Calculated properties

compound	space group	theory	formation energy from the elements [eV per atom]
Ag2CdSiTe2Se2	C2	r2SCAN+rVV10	-0.29
alpha-NaFeO2-type KBiSe2	-	r2SCAN	-0.92
Y11MoF36	P1	r2SCAN	-4.27
La12Sb3AsO28	C2/m	r2SCANh	-3.15